Calculated properties

Within PET-OMat-S (machine-learned potential), Ge2Bi2Te5 [Cm, no. 8] is found to have a wavenumber of the lowest-lying optical phonon at the Brillouin zone centre (negative if imaginary) of -70.13 cm⁻¹. Na2Pt [P63/mmc] (+1.5% biaxial strain in the (10-10) plane, other dimensions held) was studied in MACE-MPA-0 (machine-learned potential), where its wavenumber of the lowest-lying optical phonon at the Brillouin zone centre (negative if imaginary) equals -29.22 cm⁻¹. Within PET-MAD-S 1.6 (machine-learned potential), Ga2AlP3 [I-4m2] (-2.4% biaxial strain in the (001) plane) is found to have a wavenumber of the lowest-lying optical phonon at the Brillouin zone centre (negative if imaginary) of 97.85 cm⁻¹. Within revPBE+D3(BJ), CuPt-type In0.5Ga0.5As is found to have a wavenumber of the lowest-lying optical phonon at the Brillouin zone centre (negative if imaginary) of 44.40 cm⁻¹. A 2D form of Cd2AsCl was studied in PET-OMat-S (machine-learned potential), where its wavenumber of the lowest-lying optical phonon at the Brillouin zone centre (negative if imaginary) equals 32.84 cm⁻¹. Within PET-MAD-S 1.6 (machine-learned potential), Na2WS4 [Fd-3m] is found to have a wavenumber of the lowest-lying optical phonon at the Brillouin zone centre (negative if imaginary) of 52.28 cm⁻¹. TiZn2GeO6 [R3, no. 146] was studied in rigid-ion Morse (force field), where its wavenumber of the lowest-lying optical phonon at the Brillouin zone centre (negative if imaginary) equals 146.2 cm⁻¹. Within GGA-PBE, rutile ZnF2 [P42/mnm] is found to have a wavenumber of the lowest-lying optical phonon at the Brillouin zone centre (negative if imaginary) of 71.31 cm⁻¹, a mean electronic dielectric constant ε_∞ of 2.567 and a mean long-wavelength refractive index of 1.602. As measured, it has a refractive index of 1.497 (rutile, single crystal). MoCrO6 [P4mm, no. 99] was studied in GGA-PBE, where its wavenumber of the lowest-lying optical phonon at the Brillouin zone centre (negative if imaginary) equals -1142 cm⁻¹. Within LDA, InAlO3 [R3c, no. 161] (-1.5% strain applied along the [11-20] axis) is found to have a wavenumber of the lowest-lying optical phonon at the Brillouin zone centre (negative if imaginary) of 150.4 cm⁻¹. zinc-blende copper(I) chloride [F-43m, no. 216] ((110) biaxial strain, ε = +1.5%) was studied in GGA-PBEsol, where its wavenumber of the lowest-lying optical phonon at the Brillouin zone centre (negative if imaginary) equals 170.6 cm⁻¹. Within MACE-MPA-0 (machine-learned potential), Co4PdSi10 [I4/mmm, no. 139] is found to have a wavenumber of the lowest-lying optical phonon at the Brillouin zone centre (negative if imaginary) of 77.07 cm⁻¹.